Calculated properties

With scalar-relativistic ωB97M-V, we obtain for a free pair of neutral niobium and iridium atoms (head-on impact, CM-frame energies, lowest electronic state obtained) (remark: not checked against measurements) a classical turning point at 300 eV of 0.948 Å, a classical turning point at 1000 eV of 0.719 Å and a classical turning point at 3000 eV of 0.527 Å.